1. orthorhombic Ru2CuAl3 (Cmmm, #65): r2SCAN+rVV10 ΔE_f -0.7 eV/atom
2. hexagonal Y3CuSnS7 (P6_3, #173): GGA-PBEsol ΔE_f -1.5 eV/atom
3. rhombohedral Ta2CrCo3 (R-3m, #166): HSE06 hybrid DFT ΔE_f 0.4 eV/atom
4. rhombohedral thallium bismuth sulfide (R-3m, #166): PET-OMat-S (machine-learned potential) ΔE_f -0.4 eV/atom
5. orthorhombic TaNb2Mn (Immm, #71): MACE-MPA-0 (machine-learned potential) ΔE_f -0.1 eV/atom
6. In3GaAs2P2 (Pmm2): AM05 (remark: doubtful: it includes the strain energy of another functional's geometry) ΔE_f -0.2 eV/atom
7. orthorhombic Ag2CdGeS2Se2 (Fmm2, #42): LAK (remark: doubtful: it includes the strain energy of another functional's geometry) ΔE_f -0.5 eV/atom
8. CdZn3S2Te2 (R3m): GGA-PBEsol ΔE_f -0.5 eV/atom